Simulation summary

With r²SCAN, we obtain for C3N3Ta4V2 (P3m1, trigonal) (with the lattice vectors of V2W4C3N3) a calculated band-gap energy of 0.0 eV.